Calculated properties

| Crystal | Symmetry | Case | experimental value | Theory | Theoretical direct gap Eg,dir [eV] |
|---|---|---|---|---|---|
| disodium selenide (Na2Se) | P6_3/mmc | at a pressure of 0.5 GPa | - | GGA-PBE | 1.121 |
| CdY2Se4 | Fd-3m | at a pressure of 1 GPa | - | WC | 0.482 |
| ZnN2H4Te | P21 | - | - | GGA-PBEsol | 2.241 |
| BaTiO2S | Pmm2 | -2.4% biaxial strain in the (010) plane | - | DFT-LDA | 1.341 |
| ordered In0.5Ga0.25Al0.25As | Pmm2 | ε_biax = -2.4% in the (100) plane | - | GW (G0W0 from PBE) | 0.938 |
| GaBN2 | Pmm2 | - | - | HSE | 3.683 |
| InSc5N6 | P2/m | - | - | GGA-PBE | 0.537 |
| Pb2ZrTiO6 | Imm2 | - | - | rSCAN | 3.156 |
| SrC2N2O2 | C2/c | - | - | HSE06@PBE | 7.106 |
| ordered In0.6Ga0.4P0.4As0.6 | R3m | ε_biax = -0.5% in the (0001) plane | - | HSE | 0.687 |
| anatase-type SnO2 | I41/amd | -4.5% biaxial strain in the (100) plane, other dimensions held | unstrained SnO2 (rutile, P42/mnm): band gap = 3.5 eV | GGA-PBE | 2.877 |
| trigonal GST147 | - | ε_biax = -1.2% in the (0001) plane | - | rev-vdW-DF2 | 0.155 |
| ordered Hg0.5Zn0.5Se | R3m | - | - | PBE0 | 1.282 |
| Ba2ZrTiO6 | P4/mmm | - | - | GGA-PBE | 2.285 |
| orthorhombic calcium titanium trioxide | Pnma | uniaxial [001] strain of +1% | unstrained CaTiO3 (orthorhombic perovskite, Pnma): smallest direct gap = 3.5 eV (Gamma-Gamma, approximate) | WC | 2.365 |
| YLiTe2 | R-3m | - | - | PW91 | 2.014 |